Crystal & Symmetry & System & Functional & Remark & Result \\
\hline
hexagonal FeSn & - & dilute Si impurity & DFT-r2SCAN & it replaces Sn & enthalpy of solution at saturation 1.26 eV; volume change ΔV -10.1 Å³ per solute atom \\
Cu3Au-type Ni3Pt & - & dilute Mg impurity & DFT-r2SCAN & it replaces Ni & enthalpy of solution at saturation 0.76 eV; volume change ΔV 4.6 Å³ per solute atom \\
alpha-FeSi2 & - & dilute Mg impurity & DFT-r2SCAN & it replaces Si & enthalpy of solution at saturation 0.88 eV; volume change ΔV 6.0 Å³ per solute atom \\
MnFe6Ga6 & Immm & dilute Cu solute & DFT-r2SCAN & it replaces Fe & enthalpy of solution at saturation 0.53 eV; volume change ΔV 1.6 Å³ per solute atom \\
V3Se4 & No. 12 & dilute Mn impurity & DFT-r2SCAN & it replaces V & enthalpy of solution at saturation 0.09 eV; volume change ΔV 3.4 Å³ per solute atom; impurity moment μ_imp 4.2 μB \\
Ti2GeSi3 & Pmmn & dilute Ga solute & DFT-r2SCAN & it replaces Ge & enthalpy of solution at saturation -0.25 eV; volume change ΔV -0.3 Å³ per solute atom \\
CaIr3Si7 & R-3c & dilute B solute on Si's site & DFT-r2SCAN & - & enthalpy of solution at saturation 2.13 eV; volume change ΔV -5.4 Å³ per solute atom \\
WCo3 & No. 187 & dilute P impurity & DFT-r2SCAN & it replaces W; Another defect let the crystal relax to a form that is 4 meV per atom lower, so the crystal may be unstable, though in a metal so small a gain may come from the sampling of k-points & enthalpy of solution at saturation -1.39 eV; volume change ΔV -6.0 Å³ per solute atom \\
CaLaCo4B4 & No. 123 & dilute C_{B} center & DFT-r2SCAN & - & enthalpy of solution at saturation 0.18 eV; volume change ΔV -2.9 Å³ per solute atom \\
C40 VSi2 & No. 181 & dilute Ir impurity & DFT-r2SCAN & it replaces V & enthalpy of solution at saturation 0.88 eV; volume change ΔV 0.5 Å³ per solute atom \\
orthorhombic Mo2C & - & dilute Si impurity & DFT-r2SCAN & it replaces Mo & enthalpy of solution at saturation 2.95 eV; volume change ΔV -3.1 Å³ per solute atom \\
BaIr2Si2 & No. 14 & dilute Mn impurity & DFT-r2SCAN & it replaces Si & enthalpy of solution at saturation 0.68 eV; volume change ΔV 6.5 Å³ per solute atom; impurity moment μ_imp 3.6 μB \\
ZrSn2 & No. 70 & dilute Al impurity & DFT-r2SCAN & it replaces Sn & enthalpy of solution at saturation 0.43 eV; volume change ΔV -5.6 Å³ per solute atom \\
SrNiGe3 & No. 107 & dilute Ga impurity & DFT-r2SCAN & it replaces Ge & enthalpy of solution at saturation 0.18 eV; volume change ΔV 0.2 Å³ per solute atom \\
Nb3Te4 & P63/m & dilute Rh solute & r2SCAN+rVV10 & it replaces Nb & enthalpy of solution at saturation 0.88 eV; volume change ΔV -1.1 Å³ per solute atom \\
LaRh3Si2 & No. 74 & dilute Ga impurity & DFT-r2SCAN & it replaces Si & enthalpy of solution at saturation -0.12 eV; volume change ΔV 3.0 Å³ per solute atom \\